{"formula": "3C-SiC", "case": "substitutional Cu impurity at the Si site (Cu_Si), 3C polytype, charge 0, spin 3/2, about Td symmetry, nucleus: Si with 4 C at 1.89 Å, 5.34 Å from the atom with the most spin, mean of 12 alike", "xc": "HSE06", "remark": "the isotropic part lacks core polarization", "A_iso(²⁹Si) [MHz]": 0.85, "anisotropic ²⁹Si hyperfine constant b (A∥ = a + 2b) [MHz]": -0.12}